Calculated properties

GGA-PBEsol predicts that Co (P6₃/mmc, No. 194) (shear plane (0001), shear direction [2-1-10], remaining stresses zero) has a magnetic moment (per 2-atom cell, at 0% shear strain) of 3.14 μB, a magnetic moment (per 2-atom cell, at 1.4% shear strain) of 3.14 μB, a magnetic moment (per 2-atom cell, at 3.5% shear strain) of 3.15 μB, a magnetic moment (per 2-atom cell, at 7% shear strain) of 3.15 μB and a magnetic moment (per 2-atom cell, at 10.5% shear strain) of 3.17 μB.
r2SCAN meta-GGA predicts that an ordered alloy with Mn on 1 of 16 Ru sites in Ru (P63/mmc) (neutral Ru15Mn cell of symmetry P-6m2, in tension along [0001], other stresses relaxed) has a magnetic moment (per 16-atom cell, at 0% tensile strain) of 0.91 μB, a magnetic moment (per 16-atom cell, at 1% tensile strain) of 0.86 μB, a magnetic moment (per 16-atom cell, at 2.5% tensile strain) of 0.79 μB, a magnetic moment (per 16-atom cell, at 5% tensile strain) of 0.73 μB, a magnetic moment (per 16-atom cell, at 7.5% tensile strain) of 0.76 μB and a magnetic moment (per 16-atom cell, at 8.8% tensile strain) of 0.77 μB.